Simulation summary

* Ag2Al in #129, (101)-oriented surface, film thickness 11.1 Å: v2-sregTM density of states within about 0.2 eV of the Fermi energy 0.356 states/eV per atom
* Al4PAsSb2 in #156, (11-20)-oriented surface, film thickness 4.1 Å: EV93 electron affinity (EA) 3.3 eV
* CdZn3Te4 in P1, neutral Cd-on-Zn antisite (site 2 of 3), 32-atom cell: r²SCAN50 calculated widest band gap in the vicinity of the Fermi level 4.504 eV, calculated gap between the highest occupied and lowest unoccupied levels 4.504 eV
* CoPdAs6 in C2/m, P substituting for As (site 3 of 4), 1 in 24: PET-OMAD-S (machine-learned potential) substitutional energy -0.1 eV
* pyrite IrO2, Se_Ir, doped with 12.5% selenium: vdW-DF3-opt1 density of states within about 0.4 eV of the Fermi energy 0.567 states/eV per atom
* Ge8Si5C3 in #8, Ge_C^0 (site 1 of 3), 48-atom cell, chemical potentials of the pure elements: r²SCAN+rVV10 E_form -1.8 eV
* Zr2Ti2VN5 in #166, Hf_Zr, on 1 of 8 sublattice sites: r2SCAN meta-GGA (remark: doubtful: the cells may differ in a second way, such as a distortion that only some of them made, so their differences needn't come from the stated change) substitutional energy -0.1 eV
* hexagonal BaTiO3, H_O (site 1 of 2), on 1 of 18 sublattice sites: N12-SX calculated widest band gap in the vicinity of the Fermi level 3.164 eV, calculated gap between the highest occupied and lowest unoccupied levels 0.000 eV, total spin moment per cell 0.979 μB, largest local spin magnetic moment μ_spin 0.253 μB [experiment: BaTiO3 (perovskite): band gap 3.2 eV (approximate, undoped)]
* MoPd2 in #166: DFT (PBEsol) volume 15 A^3/atom
* YScRuAg in #99: r2SCAN meta-GGA density of states within about 0.4 eV of the Fermi energy 0.520 states/eV per atom
* MgLaPt2Al2 in #164, (10-10)-oriented surface, film thickness 11.4 Å: DFT (PBEsol) density of states within about 0.2 eV of the Fermi energy 0.664 states/eV per atom
* BaPdS2 in #63: optPBE-vdW volume 26 A^3/atom
* PdGa3, (100) film, about 8 Å thick, with Cd for the outermost Ga: DFT (PBEsol) density of states within about 0.2 eV of the Fermi energy 0.376 states/eV per atom
* Sr2MnSi2O7 melilite, Si_Mn^0, 48-atom host supercell: EV93 (remark: doubtful: the moment doesn't fit the electron count, so bands are partly filled on this k-mesh) total spin moment per cell 14.07 μB, largest local spin magnetic moment μ_spin 4.304 μB
* Ba3GeO5 in P-43m, Cs substituting for Ba, 1 in 12: HSE06 hybrid DFT (remark: doubtful: it includes the strain energy of another functional's geometry) substitutional energy 4.0 eV
* Cr2Pd2Ag3Au in Fmmm: DFT (PBEsol) net spin moment 1.0 μB/atom
* Mo2SSeTe2 in #8, ultrathin sheet, layer count 1: r²SCAN+D3(BJ) (remark: doubtful) electron affinity (EA) 4.0 eV
* Sc5AuAl4 in P4/mmm, (110) surface, 9.5 Å film: HSE06 hybrid DFT workfunction 3.6 eV
* Zr3NbC2N2 in #187: PET-OMat-S (machine-learned potential) volume 12 A^3/atom
* Y3InS in #63, P_S, on 1 of 6 sublattice sites: r2SCAN meta-GGA density of states within about 0.4 eV of the Fermi energy 0.691 states/eV per atom
* Fe8Co2Si in C2/m: r²SCAN+rVV10 volume 11 A^3/atom
* V2Ru3 in I4/mmm, neutral Ru vacancy (4-fold site), 25-atom cell: r2SCAN meta-GGA density of states within about 0.4 eV of the Fermi energy 0.818 states/eV per atom
* Bi4STeSe4 in #8: rev-vdW-DF2 mixing enthalpy with respect to Cm Bi4STe5 and Cm Bi4SSe5 -4.085 meV atom⁻¹
* MgZn3SeSTe2 in #5: HSE06 hybrid DFT volume 26 A^3/atom